crystal, space group, case, method, mean in-plane tensile surface stress [N/m]
Ca3Zn2Sn4, C2/m, "(001) surface, ending in ZnSn over Ca", r2SCAN, 1.2
spinel Ni3O4, -, "(111) slab, a half layer of Ni termination above Ni and 4 O", r2SCAN, 0.3
Hf5N2, C2/c, "(301) slab, Hf5N2 termination above Hf5N2", r2SCAN, 1.2
Bi2O6Ru, C2/m, "(20-1) slab, O termination above O, O and RuO", r2SCAN, 0.4
ISe2Tl5, I4/mcm, "(101) slab, a half layer of Tl termination above Se", r2SCAN+rVV10, 0.4
Ag3O4, P21/c, "(11-1) slab, O (out of AgO) termination above Ag (out of AgO) and O", r2SCAN, 0.5
LaSb2, Cmce, "(110) slab, LaSb2 termination above LaSb2", r2SCAN+rVV10, 0.6
YbRh2Ge2, I4/mmm, "(101) surface, ending in half a plane of Yb over Rh", r2SCAN, 0.3